| Compound | Symmetry | Case | Theory | Remark | Result |
|---|---|---|---|---|---|
| monoclinic ZrTa$_2$MoS$_8$ | Cm, #8 | - | LDA | - | theoretical band gap 0.00 eV |
| trigonal V$_2$CoNiSi$_2$ | P-3m1, #164 | 2/2 SL | HSE06 | doubtful: it includes the strain energy of another functional's geometry | formation energy -0.45 eV per atom |
| FeRuNi2Au4 | P4mm | 1 + 1 superlattice | PBEsol+SOC | - | net magnetic moment 0.44 μB per atom |
| hexagonal TiCuAu | P6/mmm, #191 | 2/2 SL | SCAN+rVV10 | - | formation energy -0.29 eV per atom |